Calculated properties

Compound & Space group & Case & Functional & Remark & Result \\
\hline
reaction Mo(CH2CHCH2)Cp(CO)2(g) + 4 HCHO(g) → Mo(s) + 4 C2H2(g) + 6 CO(g) + 5 H2(g) & - & - & ωB97M-V with measured sublimation enthalpies & this method missed its lab check & reaction enthalpy at 298 K 8.66 eV \\
amorphous HfO2 with 6.7 OH per nm² & - & HfI4 adsorbed on a full inhibitor layer of (dimethylamino)trimethylsilane (bound by SiMe3(NMe2) + H* → SiC3H9* + C2H7N; 2.5 per nm²), 1.19 nm² cell, gas at 10 Pa & transition-state theory on rev-vdW-DF2//r²SCAN+rVV10 & not checked against measurements; one patch of a glass that a learned potential made; with estimated vibrations & log10 of the equilibrium fractional coverage by the intact molecule, ignoring reactions (250 °C) -9.6 \\
pair of neutral Be and Ga atoms in vacuum & - & pair energy minus the sum of the isolated-atom energies, lowest state found & scalar-relativistic CCSD(T) & not checked against measurements & interaction energy (1.4 Å apart) 6.113 eV; interaction energy (1.5 Å apart) 4.132 eV; interaction energy (1.6 Å apart) 2.768 eV; interaction energy (1.8 Å apart) 1.039 eV; interaction energy (2 Å apart) 0.059 eV; interaction energy (2.2 Å apart) -0.336 eV \\
CH3-terminated a-SiO2 (a proxy for SiOCH, with Si-CH3 and OH coverages of 2.8 and 1.4 nm⁻², respectively) holding the species formed in O-H* + MoCl5 → O-MoCl4* + HCl & - & H2 adsorbed, 1.45 nm² periodic slab model & transition-state theory on HSE06-D3(BJ)//r²SCAN+rVV10 & not checked against measurements; one patch of a glass that a learned potential made; the reference surface relaxed to a lower form; the slab may have a lower form & log10 of the rate constant of molecular desorption in s⁻¹ (150 °C) 12.3; log10 of the rate constant of molecular desorption in s⁻¹ (250 °C) 12.2; log10 of the rate constant of molecular desorption in s⁻¹ (350 °C) 12.1; log10 of the rate constant of molecular desorption in s⁻¹ (450 °C) 12.0 \\
interstitial hydrogen in amorphous indium gallium zinc oxide (In:Ga:Zn = 4:2:3) & - & E_F at the CBM, referenced to ½H2 & HSE06 hybrid DFT & a learned potential made the glass; not checked against measurements & standard deviation over samples of the formation energy at the most stable site (charge +1) 0.13 eV; standard deviation over samples of the formation energy at the most stable site (charge -1, counting only the hydride at -1) 0.38 eV \\
D022 Al3Nb & - & D0_22 structure & r2SCAN meta-GGA & not checked against measurements & product ρλ of resistivity and mean free path (constant mean free path, along a) 87.8 ×10⁻¹⁶ Ω m²; product ρλ of resistivity and mean free path (constant mean free path, along c) 62.9 ×10⁻¹⁶ Ω m²; product ρλ of resistivity and mean free path (constant mean free path, averaged over directions) 77.6 ×10⁻¹⁶ Ω m² \\
anatase TiO2 with 1 N for O and 1 interstitial H in 8 formula units & - & lowest arrangement found, stress-free, space group Cm, the ideal anatase cell's axes a ≤ b & DFT-LDA & the same calculation in r2SCAN+rVV10 missed its lab check & soft-mode frequency along a 210 cm-1; soft-mode frequency along b 247 cm-1; soft-mode frequency along c 342 cm-1; soft-mode share of the ionic permittivity along a 0.12; soft-mode share of the ionic permittivity along b 0.44; soft-mode share of the ionic permittivity along c 0.68 \\
gas-phase reaction Al(acac)3 → Al(acac)2 + acac & - & acac: acetylacetonato & PBE0-D3(BJ) & - & Al-O distance to the leaving ligand in the reactant 1.886 Å; total Wiberg-Mayer bond order to the leaving ligand 0.84; Bader charge on the leaving ligand in the reactant -0.86 e; electronic dissociation energy to unrelaxed fragments 617 kJ/mol \\
WC & P-6m2 & Li migration by the vacancy mechanism, on W's site, paired with a vacancy of W & RPBE on r²SCAN geometries & the same calculation in r2SCAN missed its lab check & activation energy of diffusion at a fixed vacancy concentration 2.31 eV \\
a-InGaZnO4 (cooling rate 270 K/ps) & - & In atom (bonded to 6 O at 2.09 to 2.59 Å), melt-quench model no. 2, without defects & r²SCAN with semicore states & such values missed their lab check, which had only other elements; a learned potential made the glass; the sign means little, as η is near 1 & quadrupole coupling C_Q of ¹¹⁵In -253 MHz \\
Al,Ta-codoped polar orthorhombic Hf0.5Zr0.5O2 (Pca2₁) with 3.12% Al and 3.12% Ta on the cation sites & - & fully relaxed, one Hf15Zr15AlTaO64 special quasirandom structure (SQS), single-domain, x_1 along the long axis and x_3 along P, with P referenced to fluorite & DFT (PBEsol) & not checked against measurements & piezoelectric constant d33 -2.2 pm/V; piezoelectric constant d31 -3.8 pm/V; piezoelectric constant d32 -2.3 pm/V; piezoelectric constant d15 -3.8 pm/V; piezoelectric constant d24 9.1 pm/V; piezoelectric constant d33,f of a clamped film (along c) -4.05 pm/V \\
diamond cubic Si & Fd-3m & interstitial Ti, charge +2, spin 1, about C3v symmetry, nucleus: Si with 4 Si at 2.35 to 2.42 Å and 1 Ti at 2.81 Å, 2.81 Å from the atom with the most spin, mean of 3 alike & HSE06 hybrid DFT & the isotropic part lacks core polarization & isotropic ²⁹Si hyperfine coupling a -3.79 MHz; axial ²⁹Si hyperfine coupling b (A∥ = a + 2b) -5.11 MHz \\
(Y_MoV_S) pair in suspended monolayer 2H-MoS2 & - & - & HSE06 hybrid DFT & not checked against measurements & formation energy when neutral (from hcp Y, bcc Mo and α-S) 3.45 eV \\
gas-phase dissociative attachment (e + WCl(NH2) → NH2⁻ + WCl) & - & - & B2GP-PLYP-D3(BJ)//ωB97X-D3(BJ) & not checked against measurements; a ground state's spin is unsure & thermochemical threshold energy at 0 K 3.61 eV \\
polar orthorhombic (Pca21) Hf0.5Zr0.5O2 with La on 6.25% of the cation sites and compensating vacancies on 1.56% of the O sites & - & clamped to the polar phase's (001) plane at -1% biaxial strain, in its own lowest orientation, one quasi-random Hf15Zr15La2O63 cell & HSE06 on r²SCAN+rVV10 geometries & not checked against measurements & calculated band gap (counting any defect levels) 5.06 eV \\
tetragonal CuAl2 & I4/mcm, no. 140 & free-standing (110) nanofilm (thickness 0.57 nm), 5 atomic layers, Al termination on both faces, as-cut d_12 = 1.35 Å to the subsurface Al layer, ordered N overlayer on the top face, coverage 4.9 atoms nm⁻² & RPBE on rescaled r²SCAN geometries & - & density of states at the Fermi level (per atom of the conductor) 0.598 states/(eV atom) \\